Computed values

Crystal & Space group & Method & Conduction-band effective mass [m_0] \\
\hline
Mg3Hg2ZnS6 & P3m1 & PBE & 0.16 \\